PET-OMAD-S (machine-learned potential) run on rocksalt SeSr in Fm-3m, no. 225, -0.75% strain applied along the [001] axis finished: energy relative to the unstrained cell = 0.531 meV/atom, uniaxial stress, positive in tension = -0.769 GPa
PBE+D3 run on wurtzite GaN in P63mc, +1.6% biaxial strain in the (11-20) plane finished: energy relative to the unstrained cell = 6.651 meV/atom, mean in-plane stress, positive in tension = 5.808 GPa
Vashishta (force field) run on ZB InP, +2.4% axial strain along [111] at fixed cross-section finished: energy relative to the unstrained cell = 5.391 meV/atom, uniaxial stress, positive in tension = 2.808 GPa
GFN1-xTB (tight binding) run on Pd in Fm-3m, +0.75% biaxial strain in the (001) plane finished: energy relative to the unstrained cell = -0.133 meV/atom, mean in-plane stress, positive in tension = -0.091 GPa
r2SCAN+D3(BJ) run on LiPZn in F-43m, no. 216, -1% strain applied along the [001] axis finished: energy relative to the unstrained cell = 0.727 meV/atom, uniaxial stress, positive in tension = -1.381 GPa
PET-MAD-S 1.6 (machine-learned potential) run on LiNbO2 in P63/mmc, -1.5% biaxial strain in the (0001) plane finished: energy relative to the unstrained cell = 6.291 meV/atom, mean in-plane stress, positive in tension = -7.229 GPa
PET-OMAD-S (machine-learned potential) run on A15 Nb3Sn in Pm-3n, +0.5% biaxial strain in the (001) plane finished: energy relative to the unstrained cell = 0.721 meV/atom, mean in-plane stress, positive in tension = 1.260 GPa
LDA run on BaHgO2 in R-3m, no. 166, under biaxial strain of -1% in the (0001) plane finished: energy relative to the unstrained cell = 0.974 meV/atom, mean in-plane stress, positive in tension = -0.715 GPa
LAK run on cubic GaSb, -3% axial strain along [001] at fixed cross-section finished: energy relative to the unstrained cell = 8.038 meV/atom, uniaxial stress, positive in tension = -2.793 GPa
GGA-PBEsol run on BaCu2S2 in I4/mmm, no. 139, under biaxial strain of +1.5% in the (001) plane finished: energy relative to the unstrained cell = 2.241 meV/atom
r2SCAN+D4 run on SeTeZn2 in P-4m2, no. 115, under biaxial strain of -3.6% in the (001) plane finished: energy relative to the unstrained cell = 17.40 meV/atom, mean in-plane stress, positive in tension = -3.149 GPa
SCAN run on Br4K2Pd in P4/mmm, no. 123, +2% strain applied along the [001] axis finished: energy relative to the unstrained cell = 0.640 meV/atom, uniaxial stress, positive in tension = 0.356 GPa
spline MEAM (force field) run on α-Ti, under biaxial strain of -3.6% in the (0001) plane finished: energy relative to the unstrained cell = 33.75 meV/atom, mean in-plane stress, positive in tension = -9.116 GPa
GFN1-xTB (tight binding) run on AsB3N2 in I-4m2, no. 119, +1.6% (001) biaxial strain, out-of-plane dimension fixed finished: energy relative to the unstrained cell = 8.330 meV/atom, mean in-plane stress, positive in tension = 9.752 GPa
r²SCAN run on α-Mg3Sb2, -1.5% strain applied along the [11-20] axis finished: energy relative to the unstrained cell = 1.022 meV/atom, uniaxial stress, positive in tension = -0.855 GPa
CHGNet 0.3.0 (machine-learned potential) run on NiB in Cmcm, -2.4% biaxial strain in the (100) plane finished: energy relative to the unstrained cell = 5.882 meV/atom, mean in-plane stress, positive in tension = -4.695 GPa
SevenNet-l3i5 (machine-learned potential) run on D022-Ga3Ti in I4/mmm, no. 139, +1% (001) biaxial strain, out-of-plane dimension fixed finished: energy relative to the unstrained cell = 2.596 meV/atom, mean in-plane stress, positive in tension = 2.541 GPa
PET-OMat-S (machine-learned potential) run on antifluorite Na2Te, -2.4% (001) biaxial strain, out-of-plane dimension fixed finished: energy relative to the unstrained cell = 5.489 meV/atom, mean in-plane stress, positive in tension = -1.178 GPa
PET-OMat-S (machine-learned potential) run on Al2AsSb in P-4m2, no. 115, under biaxial strain of -2% in the (001) plane finished: energy relative to the unstrained cell = 6.128 meV/atom, mean in-plane stress, positive in tension = -1.875 GPa
PET-MAD-S 1.6+D3(BJ) (machine-learned potential) run on half-Heusler GeHfPt in F-43m, no. 216, +2.4% axial strain along [001] at fixed cross-section finished: energy relative to the unstrained cell = 6.943 meV/atom, uniaxial stress, positive in tension = 4.705 GPa
PET-MAD-S 1.6 (machine-learned potential) run on rocksalt HfN in Fm-3m, no. 225, under biaxial strain of -1.2% in the (110) plane finished: energy relative to the unstrained cell = 4.533 meV/atom, mean in-plane stress, positive in tension = -5.333 GPa
GGA-PBE run on cubic TeZn, +2% strain applied along the [111] axis finished: energy relative to the unstrained cell = 2.386 meV/atom, uniaxial stress, positive in tension = 1.458 GPa
GGA-PBE run on PtS in P42/mmc, no. 131, -2.25% axial strain along [001] at fixed cross-section finished: energy relative to the unstrained cell = 9.302 meV/atom, uniaxial stress, positive in tension = -6.953 GPa
Tersoff (force field) run on Ge3Si in P-4m2, -3% biaxial strain in the (001) plane finished: energy relative to the unstrained cell = 19.88 meV/atom, mean in-plane stress, positive in tension = -4.959 GPa
PET-OMat-S (machine-learned potential) run on GeSi3 in P3m1, no. 156, under biaxial strain of +0.8% in the (0001) plane finished: energy relative to the unstrained cell = 1.565 meV/atom, mean in-plane stress, positive in tension = 1.469 GPa
GGA-PBEsol run on AlB2N2P in P3m1, no. 156, under biaxial strain of +0.75% in the (0001) plane finished: energy relative to the unstrained cell = 1.462 meV/atom, mean in-plane stress, positive in tension = 3.412 GPa
GFN1-xTB (tight binding) run on zinc-blende BeSe in F-43m, +2.4% uniaxial strain along [110], other dimensions held finished: energy relative to the unstrained cell = 5.630 meV/atom, uniaxial stress, positive in tension = 4.297 GPa
MACE-MPA-0 (machine-learned potential) run on AlInP2 in P3m1, no. 156, under biaxial strain of -1.5% in the (0001) plane finished: energy relative to the unstrained cell = 5.841 meV/atom, mean in-plane stress, positive in tension = -2.692 GPa
PET-OMat-S (machine-learned potential) run on fluorite-type Ga2Pt in Fm-3m, no. 225, [110], [001] shear strain component = +1.12% finished: energy relative to the unstrained cell = 0.154 meV/atom, shear stress = 0.244 GPa
LDA run on Si3Sn in Fmm2, no. 42, under biaxial strain of -0.5% in the (001) plane finished: energy relative to the unstrained cell = 0.469 meV/atom, mean in-plane stress, positive in tension = -0.617 GPa
PET-MAD-S 1.6+D3(BJ) (machine-learned potential) run on Ca3PCl3 in Pm-3m, +1.5% biaxial strain in the (001) plane finished: energy relative to the unstrained cell = 3.983 meV/atom, mean in-plane stress, positive in tension = 1.570 GPa
optB86b-vdW run on HSeY in P-6m2, no. 187, +0.8% strain applied along the [11-20] axis finished: energy relative to the unstrained cell = 0.489 meV/atom, uniaxial stress, positive in tension = 1.247 GPa